Simulation summary

[transition-state theory on HSE06-D3(BJ)//r2SCAN+rVV10 with a CCSD(T) cluster correction] otherwise H-covered Ge(110), reaction SiH3Cl(g) → SiH2Cl* + H* (dissociative adsorption) at two bonded surface atoms (bare Ge and bare Ge), 1.36 nm² cell (remark: r2SCAN+rVV10 missed its lab check on barriers): log10 of the rate of crossing the barrier in s⁻¹ (from the gas at 1 Torr, per free site, 300 °C) = -2.0, log10 of the rate of crossing the barrier in s⁻¹ (from the gas at 1 Torr, per free site, 400 °C) = -1.4, log10 of the rate of crossing the barrier in s⁻¹ (from the gas at 1 Torr, per free site, 500 °C) = -1.0, log10 of the rate constant of crossing the barrier in s⁻¹ (from the adsorbed state, 300 °C) = 5.5, log10 of the rate constant of crossing the barrier in s⁻¹ (from the adsorbed state, 400 °C) = 6.4, log10 of the rate constant of crossing the barrier in s⁻¹ (from the adsorbed state, 500 °C) = 7.1
[r2SCAN on r2SCAN+rVV10 geometries] Sr in place of Hf paired with a vacancy of O at the 180° domain wall on (010) in polar orthorhombic (Pca21) HfO2, with the tetragonal pattern reversed and the polar layers in register, which is locally Pbca, charge 0, defect at (0, 0, 0) and (0.25, -0.25, 0.25) of the non-polar parent's cell, 3-fold O site, one defect per 53 Å² of wall, wall moving with oxygen crossing the cation plane (remark: not checked against measurements): barrier for the wall to step through the defect (easier direction) = 0.837 eV, barrier for the wall to step through the defect (harder direction) = 1.025 eV, highest overall climb for the wall to pass the defect (easier direction) = 0.972 eV, highest overall climb for the wall to pass the defect (harder direction) = 1.076 eV, barrier for the same area of wall without the defect = 0.856 eV